{"compound": "Gd2Bi2S3O3", "space_group": "Cm", "method": "HSE06", "largest spin moment on one atom [μB]": 6.846}
{"compound": "(0 1 0)-oriented Ga3NP2 surface", "space_group": "Imm2", "system": "21.9 Å thin film", "method": "HSE06", "mean distance to the nearest neighbour [Å]": 2.099, "distance between the film's outermost nuclei [Å]": 20.51, "shortest distance between two atoms [Å]": 1.932}
{"compound": "ε-Fe5Al8", "system": "Fe-site Ru (13-fold site), on 1 of 10 sublattice sites", "method": "MS1", "density of states within about 0.4 eV of the Fermi level [states/eV per atom]": 0.345, "spin polarisation near the Fermi level [%]": -34.56, "net spin moment of the cell [μB]": 16, "largest spin moment on one atom [μB]": 2.355}
{"compound": "(1 0 0)-oriented Ti2BN surface", "space_group": "Cmcm", "system": "6.2 Å thin film", "method": "PBEsol", "work function [eV]": 3.78}
{"compound": "RhAl6Ge2", "space_group": "P-62m", "method": "PET-OMat-S (machine-learned potential)", "remark": "without LO-TO splitting", "highest zone-center phonon frequency [cm⁻¹]": 322}
{"compound": "(1 0 0)-oriented Y8Ag2Ga surface", "space_group": "C2/m", "system": "8.4 Å thin film", "method": "r²SCAN", "mean distance to the nearest neighbour [Å]": 2.934, "distance between the film's outermost nuclei [Å]": 6.424, "shortest distance between two atoms [Å]": 2.776}
{"compound": "(11-20)-oriented LaYP2 surface", "space_group": "R-3m", "system": "10.2 Å thin film", "method": "r²SCAN", "mean distance to the nearest neighbour [Å]": 2.826, "distance between the film's outermost nuclei [Å]": 8.271, "shortest distance between two atoms [Å]": 2.716}
{"compound": "La8Ir3PdAu4", "space_group": "R-3m", "method": "vdW-DF-C09", "density of states within about 0.4 eV of the Fermi level [states/eV per atom]": 0.567}
{"compound": "Ca3La4", "space_group": "I4/mmm", "method": "r²SCAN", "lattice constant a [Å]": 3.813, "lattice constant c [Å]": 38.45, "density [g/cm³]": 4.014, "mean distance to the nearest neighbour [Å]": 3.710, "shortest distance between two atoms [Å]": 3.632}
{"compound": "BaPd4B", "space_group": "Pnma", "method": "PBEsol", "formation energy [eV per atom]": -0.51}
{"compound": "YCoC", "space_group": "P4_2/mmc", "system": "C-site B, on 1 of 8 sublattice sites", "method": "r²SCAN", "density of states within about 0.4 eV of the Fermi level [states/eV per atom]": 0.430, "spin polarisation near the Fermi level [%]": -16.45, "net spin moment of the cell [μB]": 9.276, "largest spin moment on one atom [μB]": 1.348}
{"compound": "La2CoSi", "space_group": "R3m", "method": "LDA", "remark": "doubtful: it includes the strain energy of another functional's geometry", "formation energy [eV per atom]": -0.45}
{"compound": "ZrTi2V2N5", "space_group": "I4/mmm", "method": "MACE-MPA-0 (machine-learned potential)", "formation energy [eV per atom]": -1.44}
{"compound": "DyTi2Ga4", "space_group": "I4/mmm", "method": "BEEF-vdW", "net magnetic moment [μB per atom]": 0.64}
{"compound": "PbCd3S4", "space_group": "Pm", "system": "neutral Pb vacancy defect, 32-atom cell, μ_i = μ_i(pure element)", "method": "HSE06", "formation energy [eV]": 1.78}
{"compound": "monoclinic BaIrO3", "space_group": "C2/m", "system": "Cu substituting for Ir (site 2 of 4), 1 in 6", "method": "r²SCAN", "substitution energy [eV]": 0.30}